H-covered Ge(001)-2×1, reaction GaCH3(g) + H* → GaH(CH3)* (insertion in a surface bond) at a surface Ge atom, 2.56 nm² cell; ωB97M-V//r2SCAN+rVV10 (remark: not checked against measurements; a lower path may exist); forward reaction barrier from the adsorbed state: 0.97 eV; transition-state energy relative to the separated reactants: 0.69 eV; reverse barrier height E_b,rev: 1.94 eV
HfSiO4 (I41/amd), Ti on Hf's site next to a vacancy of O, charge -1, spin 1/2, about Cs symmetry, nucleus: O with 1 Si at 1.61 Å, 1 Ti at 2.11 Å and 1 Hf at 2.20 Å, 2.11 Å from the atom with the most spin; PBEsol on HSE06 geometries; isotropic hyperfine parameter a for ¹⁷O: 6.47 MHz; axial component of the ¹⁷O hyperfine tensor, (A∥ − A_iso)/2: -1.75 MHz; nuclear quadrupole coupling constant of ¹⁷O: 2.88 MHz; spin-up minus spin-down electron count in the atom's Voronoi cell: 0.019 electrons
amorphous In-Zn mixed oxide with a molar In-to-Zn ratio of 1:5, Zn atom (bonded to 4 O at 1.91 to 2.05 Å), defect-free, melt-quenched sample 5; HSE06 on r2SCAN geometries (remark: such values missed their lab check; a learned potential made the glass); ⁶⁷Zn quadrupole coupling constant (C_Q): 29.0 MHz
c-Ge (Fd-3m) at a substitutional Zn doping level of 6.8×10²⁰ cm⁻³ (atomic fraction 1.56%), periodic dopants in the neutral charge state, undoped r2SCAN lattice vectors, spin-orbit effects omitted, bottom of the conduction band taken at L; TASK on r2SCAN geometries (remark: the same calculation in HSE06 missed its lab check; the band edge that is followed isn't the host's outermost in this method); calculated bandgap shift of the undoped host with the same number of holes and a uniform compensating background: 0.017 eV
β-ZrF4 (100) surface, reaction Zr* + 4 F* + en(g) → Zr vacancy + ZrF4(en)(g) (en = ethylenediamine) at a top Zr atom (originally bonded to 6 F), simulation cell with a 1.54 nm² cross-section parallel to the surface; ωB97M-V//r2SCAN+rVV10 (remark: not checked against measurements); total reaction energy per atom removed: 1.59 eV
pristine wurtzite ZnO(10-10), reaction GaMe3 → GaMe2* + Me* (dissociative adsorption), cell cross-section 1.34 nm² parallel to the surface; r2SCAN+rVV10; d(Ga–O) at the TS (bond formed): 1.96 angstrom; d(C–Zn) at the TS (bond formed): 2.04 angstrom; TS bond length of the Ga–C bond that is cleaved: 2.54 angstrom; lower bound on the imaginary frequency of the transition state: 55 1/cm
cubic indium oxide, molybdenum at the indium position complexed with an oxygen self-interstitial, charge 0, spin 1/2, on the In site with 6 O at a mean 2.19 Å, about C1 symmetry, nucleus: In with 6 O at 2.09 to 2.20 Å, 3.89 Å from the atom with the most spin; PBEsol on HSE06 geometries (remark: the isotropic part lacks core polarization); Fermi contact hyperfine parameter a of ¹¹⁵In: 149 MHz; axial hyperfine parameter b for indium-115 (with A∥ = a + 2b): 1.58 MHz
gaseous Pd(O2CH), name: (formato)palladium; G0W0@ωB97X-D3(BJ)//ωB97X-D3(BJ) (remark: not checked against measurements); electron binding energy of occupied level 7, numbered downward from the highest with degenerate levels taken together: 11.0 eV; electron binding energy of occupied level 8, numbered downward from the highest with degenerate levels taken together: 11.2 eV; electron binding energy of occupied level 9, numbered downward from the highest with degenerate levels taken together: 11.4 eV; electron binding energy of occupied level 10, numbered downward from the highest with degenerate levels taken together: 11.8 eV; electron binding energy of occupied level 11, numbered downward from the highest with degenerate levels taken together: 12.1 eV; electron binding energy of occupied level 12, numbered downward from the highest with degenerate levels taken together: 12.4 eV